Simulation summary

r2SCAN+rVV10 gives a free-standing (110) film of 8 cation layers cut from polar orthorhombic (Pca21) Hf0.5Zr0.5O2 (polar axis c, Hf and Zr in alternate planes, with 1 × (O replaced by NH) on each face per 37 Å² cell) (remark: not checked against measurements) a mean d(M–NH) for surface NH bonded to 3 cations of 2.25 Å, a ⟨q_Bader⟩ of μ_3-NH at the surface of -1.20 e, a mean d(M–O_2c) at the surface of 2.01 Å, a mean net Bader charge of surface O coordinated to 2 metal atoms of -1.27 e, a mean d(M–O_3c) at the surface of 2.09 Å and a mean net Bader charge of surface O coordinated to 3 metal atoms of -1.32 e.
r2SCAN+rVV10 gives a free-standing (101) film of 8 cation layers cut from polar orthorhombic (Pca21) HfO2 (polar axis c, with 1 × (O replaced by NH) on each face per 36 Å² cell) (remark: not checked against measurements; it may have no barrier to the lower form; only metastable) an average M–(μ_3-NH) bond length at the P+ surface of 2.26 Å, a Bader charge averaged over NH species bonded to 3 cations at the surface with positive bound charge of -1.19 e, an average metal–oxygen bond distance for O bonded to 2 cations at the positively poled surface of 1.99 Å, a mean Bader charge of 2-coordinate oxygen at the positively polarised face of -1.26 e, an average metal–oxygen bond distance for O bonded to 3 cations at the positively poled surface of 2.12 Å and a mean Bader charge of 3-coordinate oxygen at the positively polarised face of -1.32 e.
r2SCAN+rVV10 predicts that a free-standing (110) film of 8 cation layers cut from polar orthorhombic (Pca21) ZrO2 (polar axis c, with 3 × (O replaced by NH) on each face per 37 Å² cell) (remark: not checked against measurements; sensitive to the arrangement of H) has a mean bond distance of NH bridging 3 cations on the side with the lower vacuum level of 2.27 Å, an average net Bader charge of NH with 3 cation neighbors at the lower-vacuum-level surface of -1.22 e, a mean bond distance of NH₂ bridging 2 cations on the side with the lower vacuum level of 2.44 Å, an average net Bader charge of NH₂ with 2 cation neighbors at the lower-vacuum-level surface of -0.69 e, a mean bond distance from O to its 3 nearest-neighbor cations at the surface where the vacuum level is lower of 2.14 Å and an average Bader charge QB of oxygen with 3 neighbouring cations at the face where the vacuum level is lower of -1.33 e.
r2SCAN+rVV10 predicts that a free-standing (01-11) film of 6 cation layers cut from hexagonal (P-3m1) La2O3 (indexed on a 3.9 × 3.9 × 6.1 Å cell, 2×1 cell, with 3 × (O replaced by NH) on each face per 55 Å² cell) (remark: not checked against measurements) has a mean d(M–NH) for surface NH bonded to 3 cations of 2.47 Å, a ⟨q_Bader⟩ of μ_3-NH at the surface of -1.30 e, a mean d(M–NH) for surface NH bonded to 5 cations of 2.74 Å, a ⟨q_Bader⟩ of μ_5-NH at the surface of -1.37 e, a mean d(M–O_3c) at the surface of 2.32 Å and a mean net Bader charge of surface O coordinated to 3 metal atoms of -1.36 e.